First-principles data

Y6CTe3Se2 [C2/m] was studied in r²SCAN+rVV10, where its theoretical band gap with spin-orbit coupling equals 0.00 eV. Cm2RuH6 [Fm-3m] was studied in DFT-r2SCAN, where its theoretical band gap with spin-orbit coupling equals 0.00 eV. Within DFT-r2SCAN, BaMnIrAs2 [I-4m2] is found to have a theoretical band gap with spin-orbit coupling of 0.00 eV. SrAlBi [Pnma] was studied in DFT-HSE06, where its theoretical band gap with spin-orbit coupling equals 0.00 eV. Hf4TaFe5 [P4/mmm] was studied in DFT-r2SCAN, where its theoretical band gap with spin-orbit coupling equals 0.00 eV. Within DFT-r2SCAN, Th2Pt4BeSi3 [P-4m2] is found to have a theoretical band gap with spin-orbit coupling of 0.00 eV. Within DFT-r2SCAN, YZrW4 [F-43m] is found to have a theoretical band gap with spin-orbit coupling of 0.00 eV. CaLa2Ir2 [P4/mbm] was studied in DFT-r2SCAN, where its theoretical band gap with spin-orbit coupling equals 0.00 eV. Within DFT-r2SCAN, ZrTaC [Pmmn] is found to have a theoretical band gap with spin-orbit coupling of 0.00 eV. CaIr2Zn4 [I4/mmm] was studied in DFT-r2SCAN, where its theoretical band gap with spin-orbit coupling equals 0.00 eV. Within DFT-r2SCAN, V12Ga3Sb [Pmmm] is found to have a theoretical band gap with spin-orbit coupling of 0.00 eV. Within DFT-r2SCAN, CaAg6Sn2 [P4/mmm] is found to have a theoretical band gap with spin-orbit coupling of 0.00 eV. Within DFT-r2SCAN, Mg3Au2In [Pmc21] is found to have a theoretical band gap with spin-orbit coupling of 0.00 eV. Within DFT-HSE06, FeGeSi30 [P1] is found to have a theoretical band gap with spin-orbit coupling of 1.22 eV. Within DFT-r2SCAN, ThRu2SiC [Cmcm] is found to have a theoretical band gap with spin-orbit coupling of 0.00 eV. HfAu4Zn5 [P4/mmm] was studied in DFT-r2SCAN, where its theoretical band gap with spin-orbit coupling equals 0.00 eV. AcNiSn2 [Cmcm] was studied in DFT-r2SCAN, where its theoretical band gap with spin-orbit coupling equals 0.00 eV. Rh4PdPt5 [P4/mmm] was studied in DFT-r2SCAN, where its theoretical band gap with spin-orbit coupling equals 0.00 eV. Within DFT-r2SCAN, BaAu3Ge [P4/nmm] is found to have a theoretical band gap with spin-orbit coupling of 0.00 eV. Within DFT-r2SCAN, Eu5Ta4O15 [P-3m1] is found to have a theoretical band gap with spin-orbit coupling of 0.00 eV. Within DFT-HSE06, Sc6Ge2Te3Se [C2/m] is found to have a theoretical band gap with spin-orbit coupling of 0.00 eV. Within DFT-r2SCAN, HfZnGe2 [P4/nmm] is found to have a theoretical band gap with spin-orbit coupling of 0.00 eV. Ca4Th3PuN8 [R-3m] was studied in DFT-r2SCAN, where its theoretical band gap with spin-orbit coupling equals 0.57 eV. Hf2TiNi2Pd2As4 [Pm] was studied in DFT-HSE06, where its theoretical band gap with spin-orbit coupling equals 0.00 eV.